{"compound": "a-InGaZnO4 (cooling rate 270 K/ps)", "system": "O atom (bonded to 1 In, 1 Ga and 2 Zn; 4.00 Å from the defect) at interstitial H (charge -1; as a hydroxyl; nearest metals Zn at 2.5 Å, Ga at 2.6 Å, Zn at 2.6 Å, Ga at 2.8 Å and In at 2.8 Å)", "method": "r²SCAN", "remark": "such values missed their lab check; a learned potential made the glass; it may ionize in a larger cell; metals trap two of the electrons, and in HSE06 such forms are almost never as stable as charge +1", "quadrupole coupling C_Q of ¹⁷O [MHz]": 2.54, "field-gradient asymmetry η": 0.54}